DFT results

[DFT-r2SCAN] an O vacancy with added S near the interface of amorphous SiO2 on amorphous InGaZnO4 (model 2), 1.2 Å into the amorphous InGaZnO4 from interface 1 (remark: one site in one model; includes a wider rearrangement of the stack; not checked against measurements): binding energy (positive if bound) relative to a free S atom (charge 0 before and after) = 5.18 eV